Ta3WAl12 (Immm), +2% (001) biaxial strain by PBEsol -> volume per atom 15.9 A^3/atom
TaAu2Pd (Pmmn) by r2SCAN -> formation enthalpy -0.21 eV atom⁻¹
Pd9NiAg2 (P4/mmm), -3% biaxial strain in the (001) plane, other dimensions held by PBEsol (remark: doubtful: the k-mesh, or the interpolation on it, may be too coarse) -> maximum local spin moment 0.733 μ_B
SnGeSeTe (R-3m), R-3m atomic arrangement with 38% mixed pairs by PET-MAD-S 1.6 (machine-learned potential) -> maximum zone-centre vibrational frequency of the computational cell 178.2 1/cm, total energy with respect to the R-3m configuration with 25% unlike-atom pairs -0.289 meV atom⁻¹
Li2BaSiSTeSe2 (Cm) by HSE06 -> calculated Eg (direct) 2.515 eV
carbon dioxide-III, ε_biax = +2.25% in the (010) plane, all other strains zero by HSE06+D3 -> average nearest-neighbor distance ⟨dNN⟩ 1.162 Å, smallest first-neighbour distance of carbon 1.162 Å, maximum distance from C to its first-shell neighbors 1.162 Å
Na3VTe4 (R3m), under an applied pressure of 4.5 GPa by PBEsol+DMFT -> calculated VBM–CBM gap 0.00 eV
AgSbSe (Pnma), -1.6% [001] uniaxial strain by r2SCAN -> ΔE vs. the undeformed cell 0.575 meV atom⁻¹, uniaxial normal stress (compression negative) -0.388 GPa
RhNiSi3Ge (P21/m) by LDA (remark: doubtful: the average over energy may be far from the value at the Fermi level itself, and can even change the other way) -> D(E) averaged from about 0.4 eV below to about 0.4 eV above EF 0.272 states/eV per atom
SiH3Cl (Cmc21), at 1 GPa by HSE06+D3 -> me* 0.70 m₀
Fe5BGe2 (I4/mcm) by PET-OMat-S (machine-learned potential) -> elastic stiffness c44 43.86 GPa, polycrystalline Poisson's ratio ν (Hill average) 0.293, isotropic aggregate VP 5.129 km/s, transverse elastic wave velocity in the polycrystal 2.776 km/s, Debye temperature derived from elastic moduli 411.2 K
KVHFBr2 (Pmmm) by HSE06 -> magnetic moment 0.33 μ_B/atom
GaB4P5 (R3m) by HSE06 (remark: doubtful) -> calculated VBM–CBM gap 0.23 eV
As4Se2S3 (C2/c), -3.6% [100] uniaxial strain by r2SCAN+D3(BJ) -> volume per atom 24.9 A^3/atom
Ti2Bi (I4/mmm) by LDA -> D(E) averaged from about 0.2 eV below to about 0.2 eV above EF 1.259 states/eV per atom
Pb4Ga4GeS12 (P-421c) by DD-PBE0 -> calculated VBM–CBM gap 3.19 eV [measured: band gap 2.35 eV (tetragonal, approximate)]
HfFeBC (P4/nmm), +3% (001) biaxial strain by r2SCAN+SOC (remark: not the ground state) -> magnetic moment 0.32 μ_B/atom
ZrSeTe (P3m1), ε_biax = +2.4% in the (0001) plane, all other strains zero by HSE06 -> calculated VBM–CBM gap 0.00 eV
L21 TiFe2Ga by MS1 (remark: doubtful) -> magnetic moment 0.70 μ_B/atom
GaS (gallium(II) sulfide) (R-3m), ε_biax = +2% in the (10-10) plane, all other strains zero by rev-vdW-DF2 -> hole effective mass mh* harmonically averaged over directions 0.419 m₀, ΔE vs. the undeformed cell 3.532 meV atom⁻¹, average in-plane stress (tensile positive) 1.447 GPa
MgIrRuFeC (Pmmm) by r2SCAN+rVV10 (remark: not the ground state) -> magnetic moment 0.64 μ_B/atom
Au8Zn2In (C2/m) by vdW-DF3-opt2 -> D(E) averaged from about 0.4 eV below to about 0.4 eV above EF 0.279 states/eV per atom
WCl6 (tungsten hexachloride) (R-3), under an applied pressure of 6 GPa by vdW-DF-C09 -> hole effective mass mh* harmonically averaged over directions 0.543 m₀
B6P3NSb2 (P3m1) by PBEsol -> volume per atom 12.8 A^3/atom
CeRu2P2 (I4/mmm) by PBEsol (remark: doubtful) -> D(E) averaged from about 0.2 eV below to about 0.2 eV above EF 1.043 states/eV per atom
Sr3PbH2 (Cmcm) by HSE06 -> calculated VBM–CBM gap 0.50 eV
cubic perovskite BTO by RPA@r2SCAN -> formation enthalpy -3.36 eV atom⁻¹ [measured: BaTiO3 (P4mm): formation enthalpy -394.8 kcal/mol, or -3.424 eV/atom]
CTe2 (Pa-3) by HSE06+D3 (remark: doubtful: two programs disagree under rev-vdW-DF2) -> volume per atom 39.7 A^3/atom
Y2Zr2O7 (yttrium zirconate) (C2/m) by optB88-vdW -> calculated VBM–CBM gap 4.50 eV
Ru2AgCu3 (Amm2), +3% [001] uniaxial strain by AM05 -> D(E) averaged from about 0.2 eV below to about 0.2 eV above EF 1.132 states/eV per atom, ΔE vs. the undeformed cell 5.503 meV atom⁻¹, uniaxial normal stress (compression negative) 4.319 GPa
K2SrZn2Se3S (P1) by PBEsol (remark: doubtful: it relaxed to a cell whose proportions differ from the given one's by over 8%) -> volume per atom 27.3 A^3/atom
C50H60N4S2 (P-1), under an applied pressure of 4 GPa by r2SCAN+D3(BJ) -> calculated VBM–CBM gap 0.77 eV